First-principles data

## reactant complex of the gas-phase ligand exchange Ga(CH3)3 + Si(CH3)3(N(CH3)2) → Ga(N(CH3)2)(CH3)2 + Si(CH3)4, singlet spin state
ωB97X-D3(BJ) results
length of the Ga–C bond that is cleaved in the reaction: 2.00 Å
Ga-C MBO (bond broken on reaction): 1.02
length of the Si–N bond that is cleaved in the reaction: 1.80 Å
Si-N MBO (bond broken on reaction): 0.86
Ga–N distance (bond formed in the reaction): 2.18 Å
bond order (Mayer) of the Ga–N bond formed on going from reactants to products: 0.33

## the transition state of the gas-phase protolysis Ga(CH3)3 + CH3CH(CH3)OH → Ga(CH3CH(CH3)O)(CH3)2 + CH4, singlet path
ωB97X-D3(BJ) results
breaking gallium–carbon bond distance: 2.22 Å
Mayer bond order of the scissile gallium–carbon bond: 0.56
breaking hydrogen–oxygen bond distance: 1.22 Å
Mayer bond order of the scissile hydrogen–oxygen bond: 0.43
Ga-O distance (forming bond): 2.00 Å
Mayer bond order (MBO) of the Ga–O bond being formed: 0.51